Computed values

When W4Te5Se3 in Cm is calculated with LDA (remark: doubtful: it includes the strain energy of another functional's geometry), the ΔH_mix relative to WSe2 (P63/mmc) and WTe2 (P63/mmc) is 15.53 meV atom⁻¹.
We ran LDA on W2Te3Se in Cm (remark: doubtful: it includes the strain energy of another functional's geometry) and found that its ΔH_mix relative to WSe2 (P63/mmc) and WTe2 (P63/mmc) is 13.72 meV atom⁻¹.